Calculated properties

Q: What does r²SCAN give for As₃Ca₂GaPd₄ (No. 115)?
A: The perceptual lightness L* is 80, the a* coordinate in CIELAB color space is -3, the CIELAB yellow-blue coordinate b* is 24 and the CIE 1976 a,b chroma is 25.

Q: What does r²SCAN give for YZnSn2 (P4/nmm)?
A: The perceptual lightness L* is 80, the a* coordinate in CIELAB color space is -1, the CIELAB yellow-blue coordinate b* is -4 and the CIE 1976 a,b chroma is 4.

Task: estimate the r²SCAN result for Pd₁₂TiY₃ (No. 123).
Answer: perceptual lightness L* 76, a* coordinate in CIELAB color space 2, CIELAB yellow-blue coordinate b* -5 and CIE 1976 a,b chroma 6

Q: What does r²SCAN give for In₃Ti₄ (No. 191)?
A: The perceptual lightness L* is 78, the a* coordinate in CIELAB color space is -4, the CIELAB yellow-blue coordinate b* is 8 and the CIE 1976 a,b chroma is 9.

Task: estimate the r²SCAN result for Sc2AuAl (P4/mmm).
Answer: perceptual lightness L* 78, a* coordinate in CIELAB color space 2, CIELAB yellow-blue coordinate b* 6 and CIE 1976 a,b chroma 7

Task: estimate the r²SCAN result for Lu₂CH₂ (No. 164).
Answer: perceptual lightness L* 66, a* coordinate in CIELAB color space -4, CIELAB yellow-blue coordinate b* 10 and CIE 1976 a,b chroma 10

Q: What does r2SCAN+rVV10 give for Bi₃PtSn (No. 12)?
A: The perceptual lightness L* is 85, the a* coordinate in CIELAB color space is 0.00, the CIELAB yellow-blue coordinate b* is 1 and the CIE 1976 a,b chroma is 1.

Q: What does r²SCAN give for B₂InIr₅Sc₂ (No. 127)?
A: The perceptual lightness L* is 77, the a* coordinate in CIELAB color space is -3, the CIELAB yellow-blue coordinate b* is 5 and the CIE 1976 a,b chroma is 5.

Q: What does r²SCAN give for Ti2RuS4 (C2/m)?
A: The perceptual lightness L* is 70, the a* coordinate in CIELAB color space is 2, the CIELAB yellow-blue coordinate b* is 5 and the CIE 1976 a,b chroma is 5.

Task: estimate the r²SCAN result for Ca₃Si₄Y₃ (No. 38).
Answer: perceptual lightness L* 72, a* coordinate in CIELAB color space 0.00, CIELAB yellow-blue coordinate b* -2 and CIE 1976 a,b chroma 2

Q: What does r²SCAN give for GeNiTa₂ (No. 2)?
A: The perceptual lightness L* is 76, the a* coordinate in CIELAB color space is 2, the CIELAB yellow-blue coordinate b* is 2 and the CIE 1976 a,b chroma is 3.

Task: estimate the r²SCAN result for AlFe₂Mn (No. 216).
Answer: perceptual lightness L* 76, a* coordinate in CIELAB color space 0.00, CIELAB yellow-blue coordinate b* 5 and CIE 1976 a,b chroma 5